## Li2CaTiO4 (space group I-42m)
PBEsol+D3(BJ) results
bulk modulus B: 94 GPa

## Bi2SnSe5 (space group P1, triclinic)
r2SCAN+D3(BJ) results
bulk modulus B: 14 GPa

## Sr3Ca3SnS8 (space group R-3m, rhombohedral)
DFT-PBEsol results
bulk modulus B: 50 GPa

## Rh2NiIn4 (space group I4/mmm)
DFT-PBEsol results
bulk modulus B: 134 GPa

## Ge3N2O3 (space group Cmcm)
MACE-MPA-0 (machine-learned potential) results
bulk modulus B: 142 GPa

## Zn6S5O (space group Pm)
DFT-PBEsol results
bulk modulus B: 84 GPa

## Ti8CO (space group Fm-3m, cubic)
DFT-HSE06 results
bulk modulus B: 166 GPa

## Be3CdZn2Te6 (space group P3m1, trigonal)
DFT-PBEsol results
bulk modulus B: 52 GPa

## TaFeIr2 (space group I-4m2)
DFT-PBEsol results
remark: not the ground state
bulk modulus B: 286 GPa

## Pb2CdS3 (space group Immm, orthorhombic)
SevenNet-l3i5 (machine-learned potential) results
bulk modulus B: 60 GPa

## PbB2SO2F2 (space group Cm, monoclinic)
rVV10 results
bulk modulus B: 50 GPa

## WPd2Ag (space group P4/mmm)
DFT-PBEsol results
bulk modulus B: 198 GPa

## BiSb3Te4I4 (space group P3m1, trigonal)
rVV10 results
bulk modulus B: 25 GPa

## Sr2CuAgF8 (space group Fmmm, orthorhombic)
DFT-PBEsol results
bulk modulus B: 66 GPa

## Co3NiCu2In2 (space group Fmmm)
DFT-PBEsol results
bulk modulus B: 163 GPa

## Sc2SiS (space group R-3m, rhombohedral)
DFT-HSE06 results
bulk modulus B: 84 GPa

## BaYAgS3 (space group Cmcm)
DFT-PBEsol results
bulk modulus B: 57 GPa

## VAg3 (space group Pm-3m, cubic)
SevenNet-l3i5 (machine-learned potential) results
bulk modulus B: 92 GPa

## SrH2PbO2BrCl (space group Cm)
DFT-PBEsol results
bulk modulus B: 29 GPa

## ScSeF (space group P4/nmm, tetragonal)
PET-MAD-S 1.6 (machine-learned potential) results
bulk modulus B: 104 GPa

## LaHfIr2 (space group P4/mmm, tetragonal)
SG4 results
bulk modulus B: 156 GPa

## HfTiZnIn (space group P4mm)
DFT-HSE06 results
bulk modulus B: 107 GPa

## InGa5As3Sb3 (space group P3m1)
N12 results
bulk modulus B: 55 GPa

## VSi2C3 (space group P3m1, trigonal)
DFT-PBEsol results
bulk modulus B: 211 GPa

## W2TiCr3 (space group Amm2, orthorhombic)
DFT-PBEsol results
bulk modulus B: 254 GPa

## MgHfIrGa (space group F-43m, cubic)
PBEsol+D3(BJ)-ATM results
bulk modulus B: 167 GPa

## Cs3Ag3P2 (space group R-3m, rhombohedral)
DFT-PBEsol results
bulk modulus B: 24 GPa

## Sc2CuIn (space group P4/mmm, tetragonal)
SG4 results
bulk modulus B: 84 GPa

## Ba2SrCa7Zn2 (space group I4mm, tetragonal)
PET-OMat-S (machine-learned potential) results
bulk modulus B: 17 GPa

## NbGe2 (space group Fddd, orthorhombic)
DFT-HSE06 results
bulk modulus B: 155 GPa

## Mg2VO4 (space group C2/m, monoclinic)
DFT-r2SCAN results
bulk modulus B: 149 GPa

## Sn4Ge7Pb (space group P3m1, trigonal)
GFN1-xTB (tight binding) results
bulk modulus B: 58 GPa